triclinic Zn<sub>4</sub>Cu<sub>7</sub>Mn [P-1, No. 2] by DFT-r2SCAN => distance between the nearest copper and zinc atoms 2.53 Å, distance between the nearest manganese and copper atoms 2.58 Å
tetragonal Cr<sub>5</sub>P<sub>4</sub> [I4/m, No. 87] by DFT-r2SCAN => distance between the nearest chromium and phosphorus atoms 2.34 Å
tetragonal CuAs<sub>2</sub>O<sub>6</sub> [P4<sub>2</sub>/mnm, No. 136] by r2SCAN+U => distance between the nearest arsenic and oxygen atoms 1.83 Å, distance between the nearest copper and oxygen atoms 1.96 Å
Sr4AgF10 [R-3m] by DFT-r2SCAN => distance between the nearest silver and fluorine atoms 2.13 Å, distance between the nearest strontium and fluorine atoms 2.36 Å
tetragonal Sn<sub>2</sub>MgLa<sub>2</sub> [P4/mbm, No. 127] by DFT-r2SCAN => Sn–Sn nearest-neighbor distance 2.88 Å, distance between the nearest magnesium and tin atoms 3.14 Å, distance between the nearest lanthanum and tin atoms 3.26 Å
Hf3Fe8Ga [R3m] by DFT-r2SCAN => Fe–Fe nearest-neighbor distance 2.44 Å, distance between the nearest iron and gallium atoms 2.82 Å, distance between the nearest hafnium and iron atoms 2.82 Å
monoclinic AlAuS<sub>2</sub> [C2/c, No. 15] by DFT-r2SCAN => distance between the nearest gold and sulfur atoms 2.33 Å, distance between the nearest aluminum and sulfur atoms 2.37 Å
trigonal Ni<sub>2</sub>ScP<sub>2</sub> [P-3m1, No. 164] by DFT-r2SCAN => distance between the nearest nickel and phosphorus atoms 2.21 Å, distance between the nearest scandium and phosphorus atoms 2.68 Å
CrFe14Ge [Cmmm] by DFT-r2SCAN => Fe–Fe nearest-neighbor distance 2.45 Å, distance between the nearest chromium and iron atoms 2.49 Å, distance between the nearest iron and germanium atoms 2.49 Å
orthorhombic Zn<sub>3</sub>Pd<sub>2</sub>Mg<sub>3</sub> [Cmcm, No. 63] by DFT-r2SCAN => distance between the nearest palladium and zinc atoms 2.56 Å, distance between the nearest magnesium and zinc atoms 2.74 Å, distance between the nearest magnesium and palladium atoms 2.77 Å
tetragonal Pt<sub>7</sub>HfGe<sub>2</sub> [I4/mmm, No. 139] by DFT-r2SCAN => distance between the nearest platinum and germanium atoms 2.53 Å, distance between the nearest hafnium and platinum atoms 2.83 Å, Pt–Pt nearest-neighbor distance 2.83 Å
orthorhombic RaH<sub>4</sub>P<sub>2</sub>O<sub>4</sub> [Ccce, No. 68] by r2SCAN+rVV10 => distance between the nearest hydrogen and phosphorus atoms 1.41 Å, distance between the nearest phosphorus and oxygen atoms 1.51 Å, distance between the nearest radium and oxygen atoms 2.85 Å
orthorhombic Li<sub>2</sub>Rb<sub>3</sub>F<sub>6</sub> [Fmmm, No. 69] by DFT-r2SCAN => distance between the nearest lithium and fluorine atoms 1.86 Å, distance between the nearest rubidium and fluorine atoms 2.72 Å
CaRhIrAl2 [P4/nmm] by DFT-r2SCAN => distance between the nearest rhodium and aluminum atoms 2.43 Å, distance between the nearest iridium and aluminum atoms 2.49 Å, distance between the nearest calcium and rhodium atoms 3.20 Å
triclinic CsMoAs<sub>2</sub>O<sub>8</sub> [P-1, No. 2] by r2SCAN+U => distance between the nearest arsenic and oxygen atoms 1.63 Å, distance between the nearest molybdenum and oxygen atoms 1.90 Å, distance between the nearest cesium and oxygen atoms 3.17 Å
orthorhombic CdPbOF<sub>2</sub> [Cmcm, No. 63] by r2SCAN+rVV10 => distance between the nearest cadmium and oxygen atoms 2.17 Å, distance between the nearest lead and oxygen atoms 2.33 Å, distance between the nearest cadmium and fluorine atoms 2.35 Å
hexagonal AlGa<sub>3</sub>Ag [P6<sub>3</sub>mc, No. 186] by DFT-r2SCAN => distance between the nearest gallium and aluminum atoms 2.79 Å, distance between the nearest silver and gallium atoms 2.83 Å
monoclinic ZnKSbS<sub>3</sub> [P2<sub>1</sub>/m, No. 11] by r2SCAN+rVV10 => distance between the nearest zinc and sulfur atoms 2.34 Å, distance between the nearest antimony and sulfur atoms 2.44 Å, distance between the nearest potassium and sulfur atoms 3.18 Å
TaSi [Immm] by DFT-r2SCAN => Si–Si nearest-neighbor distance 2.38 Å, distance between the nearest tantalum and silicon atoms 2.62 Å
trigonal ScYS [P3m1, No. 156] by DFT-r2SCAN => distance between the nearest scandium and sulfur atoms 2.60 Å, distance between the nearest yttrium and sulfur atoms 2.75 Å
FeCoIrGa [F-43m] by DFT-r2SCAN => distance between the nearest cobalt and gallium atoms 2.55 Å, distance between the nearest iron and cobalt atoms 2.55 Å, distance between the nearest iron and iridium atoms 2.55 Å
triclinic Pu<sub>3</sub>SrTl<sub>2</sub>O<sub>12</sub> [P-1, No. 2] by r2SCAN+U => distance between the nearest plutonium and oxygen atoms 1.80 Å, distance between the nearest thallium and oxygen atoms 2.67 Å, distance between the nearest strontium and oxygen atoms 2.76 Å
monoclinic ZnPtNi [Cm, No. 8] by DFT-r2SCAN => distance between the nearest nickel and zinc atoms 2.54 Å, distance between the nearest platinum and zinc atoms 2.54 Å, distance between the nearest nickel and platinum atoms 2.56 Å
hexagonal tantalum ditelluride [P-6m2, No. 187] by r2SCAN+rVV10 => distance between the nearest tantalum and tellurium atoms 2.79 Å
hexagonal In<sub>3</sub>PtY<sub>3</sub>Ge<sub>2</sub> [P-62m, No. 189] by DFT-r2SCAN => distance between the nearest platinum and indium atoms 2.80 Å, distance between the nearest indium and germanium atoms 2.82 Å, distance between the nearest yttrium and platinum atoms 2.98 Å
K4InPu3O12 [P-1] by r2SCAN+U => distance between the nearest plutonium and oxygen atoms 1.98 Å, distance between the nearest indium and oxygen atoms 2.12 Å, distance between the nearest potassium and oxygen atoms 2.91 Å
Cs4Pa3US12 [Im-3m] by r2SCAN+rVV10 => distance between the nearest uranium and sulfur atoms 2.62 Å, distance between the nearest protactinium and sulfur atoms 2.63 Å, distance between the nearest cesium and sulfur atoms 3.72 Å
B-type holmium oxide by DFT-r2SCAN => distance between the nearest holmium and oxygen atoms 2.17 Å
rhombohedral Sn<sub>3</sub>MnNa<sub>3</sub>Se<sub>8</sub> [R-3m, No. 166] by r2SCAN+rVV10 => distance between the nearest manganese and selenium atoms 2.68 Å, distance between the nearest tin and selenium atoms 2.74 Å, distance between the nearest sodium and selenium atoms 2.95 Å
triclinic C<sub>34</sub>H<sub>30</sub>N<sub>2</sub>NiO<sub>12</sub> [P-1, No. 2] by r2SCAN+rVV10 => distance between the nearest hydrogen and oxygen atoms 0.98 Å, distance between the nearest hydrogen and carbon atoms 1.08 Å, distance between the nearest carbon and oxygen atoms 1.24 Å, distance between the nearest nitrogen and carbon atoms 1.34 Å, C–C nearest-neighbor distance 1.35 Å, distance between the nearest nickel and oxygen atoms 2.05 Å
orthorhombic Re<sub>3</sub>Ge<sub>7</sub> [Cmcm, No. 63] by DFT-r2SCAN => Ge–Ge nearest-neighbor distance 2.46 Å, distance between the nearest rhenium and germanium atoms 2.52 Å
orthorhombic AlZrSc<sub>6</sub> [Cmmm, No. 65] by DFT-r2SCAN => distance between the nearest scandium and aluminum atoms 2.96 Å, Sc–Sc nearest-neighbor distance 3.11 Å, distance between the nearest scandium and zirconium atoms 3.17 Å